DFT results

H₃O⁺-assisted cleavage of the Ge–Si bond by HF in water for the GeH₂(SiH₃)-SiH₃ cluster model of SiGe, 3 further explicit waters, etchant at 1 mol/L, its parts already together, direct path with no adduct | ωB97M-V/C-PCM//B3LYP-D4 (remark: this method missed its lab check; the change with temperature is unreliable; ωB97M-V's barriers for Ge and SiGe are far above those from measured etch rates) | log10 of the Eyring rate per bond in s⁻¹ (80 °C, 1 mol/L of preassociated etchant): -28.1
Cu(111) with adsorbed CH₂C(O)CHNCH₂O | RPBE//rev-vdW-DF2 (remark: the same calculation in rev-vdW-DF2 missed its lab check) | formation energy (against CH4(g), H2O(g), NH3(g) and H2(g)): 8.22 eV
α-quartz SiO₂, Mg–F defect pair (Mg_Si–Fᵢ), charge -2, spin 1/2, about C1 symmetry, nucleus: Mg with 4 O at 1.89 to 2.19 Å and 1 F at 2.09 Å, part of the defect, 2.19 Å from the atom with the most spin | DFT-HSE06 | quadrupole coupling eQVzz/h of ²⁵Mg: 12.7 MHz | field-gradient asymmetry η: 0.07 | net spin on the atom (in its Voronoi cell): 0.002 electrons | net s spin on the atom (in its PAW sphere): -0.001 electrons
gaseous C6H5Cl, name: chlorobenzene | B2GP-PLYP-D3(BJ)//ωB97X-D3(BJ) | vertical ionization energy: 9.15 eV | adiabatic ionization energy: 8.95 eV
monoclinic HfO₂ in P2₁/c, substitutional P on the Hf site (P_Hf), charge 0, spin 1/2, about C1 symmetry, nucleus: O with 1 P at 1.59 Å and 2 Hf at 2.19 to 2.22 Å, 1.59 Å from the atom with the most spin | r²SCAN on HSE06 geometries (remark: this charge is never the stable one; in a test radical the isotropic part was over 25% off the all-electron value) | isotropic ¹⁷O hyperfine coupling a: -26.0 MHz | axial ¹⁷O hyperfine coupling b (A∥ = a + 2b): -13.9 MHz
Te-doped t-ZrO₂ (P42/nmc, 3.12% Te on cation sites), stress-free, one quasi-random Zr31TeO64 cell | r²SCAN+rVV10 (remark: not checked against measurements) | Hill bulk modulus: 182 GPa | Hill shear modulus: 74 GPa
N substituting for O together with added F near the amorphous SiO₂/amorphous InGaZnO₄ interface (structural model 2), 6.4 Å into the amorphous InGaZnO4 from interface 1 | DFT-HSE06 (remark: one site in one model) | net spin moment (charge state +1): 1 μB | largest Hirshfeld spin of one atom, on N (charge state +1): 0.65 μB
GaAs, H interstitial defect (Hᵢ), charge 0, spin 1/2, about C3v symmetry, nucleus: As with 4 Ga at 2.43 to 2.46 Å, 3.63 Å from the atom with the most spin, mean of 3 alike | DD-PBE0 on HSE06 geometries (remark: this charge is never the stable one; the isotropic part lacks core polarization) | isotropic ⁷⁵As hyperfine coupling a: 58.2 MHz | axial ⁷⁵As hyperfine coupling b (A∥ = a + 2b): -0.94 MHz
gas-phase reaction NCCHO → HCO + CN | ωB97M(2)//PBE0-D3(BJ) (remark: not checked against measurements) | reaction enthalpy at 298 K: 443.0 kJ/mol
Mo5/Ti(0001), lowest form found, unreacted with the surface | DFT-PBEsol (remark: the same calculation in r2SCAN+rVV10 missed its lab check; includes a change of the slab's own moment; the program warned about an electronic state; the slab's magnetism may be an artefact) | binding energy per atom against isolated adatoms (positive if bound): 0.62 eV
scission of chemisorbed NH into adsorbed H and N on C54-TiSi₂(111) terminated by Si | harmonic transition-state theory on RPBE//rev-vdW-DF2 | log10 of the forward rate constant in s⁻¹ (200 °C): 1.6 | log10 of the forward rate constant in s⁻¹ (300 °C): 3.6 | log10 of the forward rate constant in s⁻¹ (400 °C): 5.1 | log10 of the backward rate constant in s⁻¹ (300 °C, per site at unit coverages): 2.2
NbF₂Cl₂⁻ formation by electron attachment to gas-phase NbF₂Cl₃ with loss of a neutral chlorine atom | PBE0-D3(BJ)//ωB97X-D3(BJ) (remark: not checked against measurements; a ground state's spin is unsure) | thermochemical threshold energy at 0 K: 1.32 eV